First-principles data

We ran r²SCAN on the (110) surface of MoIr in P4/mmm (9.7 Å film) and found that its electronic density of states near the Fermi level (within about 0.2 eV) is 0.881 states/eV per atom.
We ran HSE06 on the (10-10) facet of Hf6CuTe2 in P-62m (19.5-Å-thick slab) and found that its electronic density of states near the Fermi level (within about 0.2 eV) is 0.617 states/eV per atom.
We ran vdW-DF-cx on the (110) facet of MgPtAs in F-43m (10.7-Å-thick slab) and found that its electronic density of states near the Fermi level (within about 0.2 eV) is 0.354 states/eV per atom.
When a (110) slab of Pd5Sn (~9 Å slab cut parallel to {111} of the cubic parent structure, with Pt occupying the outermost Pd sites) is calculated with HSEsol, the electronic density of states near the Fermi level (within about 0.2 eV) is 0.485 states/eV per atom.
We ran r²SCAN on a (001) slab of Fe2Ir5Ni2 (thickness: approx. 11 Å, indexing: ordered cell, substitution: Mn for outermost Fe) and found that its electronic density of states near the Fermi level (within about 0.2 eV) is 0.967 states/eV per atom, its spin polarization near the Fermi level is -0.18 % and its largest single-site spin moment (m_max) is 3.939 Bohr magnetons.
When the (001) surface of Sc2ZnN in Cmcm (8.8 Å film) is calculated with optB88-vdW, the electronic density of states near the Fermi level (within about 0.2 eV) is 0.737 states/eV per atom.
We ran WC on the (110) facet of VPt8 in I4/mmm (5.9-Å-thick slab) and found that its electronic density of states near the Fermi level (within about 0.2 eV) is 0.993 states/eV per atom.
We ran HSE12s on the (100) facet of Sc5SiTe4 in I4/m (13.6-Å-thick slab) and found that its electronic density of states near the Fermi level (within about 0.2 eV) is 0.530 states/eV per atom.
When a (110) film of Ba2Pt3 (about 7 Å thick, with Ni for the outermost Pt) is calculated with GGA-PBEsol, the electronic density of states near the Fermi level (within about 0.2 eV) is 0.577 states/eV per atom.
We ran GGA-PBEsol on TaNiSi in R-3m and found that its electronic density of states near the Fermi level (within about 0.2 eV) is 0.548 states/eV per atom, its G_Hill is 65.10 GPa, its polycrystalline Young's modulus (Hill) is 175.1 GPa, its elastic stiffness constant C11 is 273.6 GPa, its elastic stiffness constant C12 is 124.3 GPa and its elastic stiffness constant C13 is 149.8 GPa.
When the (111) facet of MnIr3 in Pm-3m (4.4-Å-thick slab) is calculated with vdW-DF-cx, the electronic density of states near the Fermi level (within about 0.2 eV) is 1.253 states/eV per atom, the spin polarization near the Fermi level is 33.08 % and the largest single-site spin moment (m_max) is 3.739 Bohr magnetons.
When the (010) surface of In5P2Sb3 in Immm (5.8 Å film) is calculated with r2SCAN+SOC, the electronic density of states near the Fermi level (within about 0.2 eV) is 0.545 states/eV per atom.
We ran HSE06 on the (001) surface of Rh4Ni in Immm (19.7 Å film) and found that its electronic density of states near the Fermi level (within about 0.2 eV) is 1.038 states/eV per atom.
When the (10-10) facet of C14 Laves phase CaCd2 (5.1-Å-thick slab) is calculated with GGA-PBEsol (remark: doubtful), the electronic density of states near the Fermi level (within about 0.2 eV) is 0.727 states/eV per atom.
When TiMnIrZn in F-43m is calculated with GGA-PBEsol, the electronic density of states near the Fermi level (within about 0.2 eV) is 1.030 states/eV per atom, the mean magnitude of the group velocity on the Fermi surface is 1.614 10⁵ m/s, the spin polarization near the Fermi level is -87.63 %, the G_Hill is 73.24 GPa, the polycrystalline Young's modulus (Hill) is 195.5 GPa and the elastic stiffness constant C11 is 241.2 GPa.
When the (100) surface of AuCu2Zn in I-4m2 (3.8 Å film) is calculated with optB88-vdW, the electronic density of states near the Fermi level (within about 0.2 eV) is 0.348 states/eV per atom.